First-principles data

* reduced-density amorphous InGaZnO4 (ρ = 5.24 g cm⁻³), Zn atom (bonded to 4 O; 3.78 Å from the defect) at interstitial H (charge -1; as H on metal; nearest metals Zn at 1.6 Å, Zn at 1.8 Å, Zn at 3.3 Å, Ga at 3.4 Å and Ga at 3.7 Å): LAK on r2SCAN geometries (remark: such values missed their lab check; a learned potential made the glass; usually not the lowest form at this charge) quadrupole coupling C_Q of ⁶⁷Zn -28.2 MHz